K2Ag(CO3)2 [C2/m] was studied in r²SCAN, where its ratio of bulk modulus to shear modulus equals 2.30, its vl equals 3.95 km s⁻¹, its vt equals 2.07 km s⁻¹, its average sound velocity equals 2.32 km s⁻¹, its T_Debye equals 284 K and its lower limit of lattice thermal conductivity equals 0.76 W/(m·K).
Within r²SCAN, AgRhSnS3 [Cmcm] is found to have a ΔEf of -0.42 eV atom⁻¹.